First-principles data

Fr₂Tl₃I₅ (C2/m) was studied in PET-MAD-S 1.6 (machine-learned potential), where its frequency of the lowest Γ-point optical mode (negative values denote imaginary frequencies) equals 16.85 1/cm.

Within MACE-MPA-0+D3(BJ) (machine-learned potential), calcium zirconate (R3c) is found to have a frequency of the lowest Γ-point optical mode (negative values denote imaginary frequencies) of 173.1 1/cm.

Within SevenNet-0 (machine-learned potential), Zr2TiRuN4 (P21/m) is found to have a frequency of the lowest Γ-point optical mode (negative values denote imaginary frequencies) of 54.08 1/cm.

Within PET-MAD-S 1.6 (machine-learned potential), Pd₆CuAl₂ (Fmmm) is found to have a frequency of the lowest Γ-point optical mode (negative values denote imaginary frequencies) of 90.32 1/cm.